DFT results

At the r2SCAN+rVV10 level, SiB2O5 [R32] shows a lowest optical vibration at Γ of 44 cm⁻¹ and a highest vibration at Γ, with the longitudinal shift of 1558 cm⁻¹. According to DFT (PBEsol), Ti2CdC [P6_3/mmc] has a phonon-limited resistivity at 300 K along the best direction of 13.14 μΩ cm, a ratio of the highest to the lowest resistivity by direction of 4.47, a phonon-limited resistivity at 77 K by Ziman's formula of 2.31 μΩ cm, a rise of the phonon-limited resistivity with temperature at 300 K of 0.40 % per K, a Drude lifetime of the electrons at 300 K of 16.6 fs and a plasma energy in PBEsol of 4.07 eV.